Formula  Space group  System  Functional  Remark  Substitution energy [eV]
PbSi3C4  P3m1  Ga substituting for Pb, 1 in 4  GGA-PBEsol  doubtful: it includes the strain energy of another functional's geometry  -3.34
Mo₄SSe₇  P3m1, #156  substitutional aluminum on the molybdenum site (site 2 of 4), 1 in 12  LDA  doubtful: it includes the strain energy of another functional's geometry  2.74